DFT results

GaAs (space group F-43m), Cr on Ga's site at the As core of the 90° Shockley partial, Burgers vector 1/6⟨112⟩, line along ⟨110⟩, glide plane (111), core structure: glide set, with the double-period reconstruction, one defect per 16.0 Å of line; HSE06 on r2SCAN geometries (remark: the same calculation in r2SCAN missed its lab check in Si; includes the potential of a charged line, which depends on the cell); binding energy to the dislocation in charge state -1 (positive = attractive): 1.31 eV
Mo (space group Im-3m), substitutional Mg on the Mo site at the 1/2⟨111⟩ screw dislocation, b = 1/2⟨111⟩, line direction ⟨111⟩, defect spacing of 8.1 Å along the line; PBEsol (remark: the same calculation in r2SCAN missed its lab check in other metals); defect–dislocation binding energy, positive for attraction: 0.36 eV
Si (space group Fd-3m), Co on an interstitial site at the 90° Lomer dislocation, Burgers vector 1/2⟨110⟩, line along ⟨110⟩, glide plane (001), core structure: 5/7 ring, one defect per 15.4 Å of line; r2SCAN (remark: this method missed its lab check; the crystal between the cell's cores is strongly sheared); Eb to the dislocation (Eb > 0 attractive), EF − E_VBM = 0.21 eV: 0.30 eV; Eb to the dislocation (Eb > 0 attractive), EF − E_VBM = 0.54 eV: 0.57 eV
GaN (space group P63mc), Ga-site Si at a full basal ⟨a⟩ screw dislocation, Burgers vector 1/3⟨11-20⟩, line along ⟨11-20⟩, core structure: shuffle set, in the middle of a six-membered ring, one defect per 12.7 Å of line; HSE06 on r2SCAN geometries (remark: the same calculation in r2SCAN missed its lab check in Si); binding energy to the dislocation in charge state +1 (positive = attractive): 0.11 eV
CSi (space group P63mc), Sn_Si at the Si core of the basal-plane 90° Shockley partial dislocation, 4H polytype, Burgers vector 1/3⟨1-100⟩, line along ⟨11-20⟩, glide plane (0001), core structure: glide set, with the double-period reconstruction, one defect per 12.3 Å of line; HSE06 on r2SCAN geometries (remark: the same calculation in r2SCAN missed its lab check in Si); Eb to the dislocation (Eb > 0 attractive), EF − E_VBM = 0.6 eV: 0.92 eV; Eb to the dislocation (Eb > 0 attractive), EF − E_VBM = 2.91 eV: 0.92 eV
W (space group Im-3m), Co_W at the 1/2⟨111⟩ edge dislocation, b = 1/2⟨111⟩, ξ ∥ ⟨112⟩, (110) glide plane, defect repeated periodically every 7.7 Å along the line; r2SCAN on PBEsol geometries (remark: this method missed its lab check); defect–dislocation binding energy, positive for attraction: 1.48 eV